r²SCAN run on YAgCuPb (F-43m) finished: E_form = -0.22 eV per atom
MACE-MPA-0 (machine-learned potential) run on Co2Cu2Ni (#2), ordered P-1 structure with 50% unlike-atom pairs finished: E_form = 0.09 eV per atom
HSE06 run on CdIn3Ir4Rh4Al4 (#215) (remark: doubtful: it includes the strain energy of another functional's geometry) finished: E_form = -0.73 eV per atom
r²SCAN run on Ir2NbVO8 (#47) (remark: doubtful: the cell isn't fully relaxed) finished: E_form = -1.85 eV per atom
MACE-MPA-0 (machine-learned potential) run on Al2TaN3O (#71) finished: E_form = -0.70 eV per atom
MACE-MPA-0 (machine-learned potential) run on Pt5Ge (#12) finished: E_form = -0.20 eV per atom
rev-vdW-DF2 run on Nb2SSeTe2 (#156), ordered P3m1 structure with 27% unlike-atom pairs finished: E_form = -0.72 eV per atom
RPA@r2SCAN run on V2Mn4GeSi (#123) (remark: doubtful: it includes the strain energy of another functional's geometry) finished: E_form = -0.25 eV per atom
r²SCAN run on TaRhAuZn (I-4m2) finished: E_form = -0.23 eV per atom
rev-vdW-DF2 run on Rh2Al2Sn (#164) finished: E_form = -0.62 eV per atom
LDA run on Y4SnPTe2 (#74) (remark: doubtful: it includes the strain energy of another functional's geometry) finished: E_form = -1.28 eV per atom
rev-vdW-DF2 run on NbMo3Se6Te2 (#156) finished: E_form = -0.59 eV per atom
SevenNet-l3i5 (machine-learned potential) run on Pb6S5Se (#12) finished: E_form = -0.55 eV per atom
HSE06 run on NaIn2Br3 (#71) finished: E_form = -1.06 eV per atom
PBEsol run on Ba2Mg6Si2Ge (#44) finished: E_form = -0.29 eV per atom
OFR2 run on Zr4P (Pm-3m) finished: E_form = -0.32 eV per atom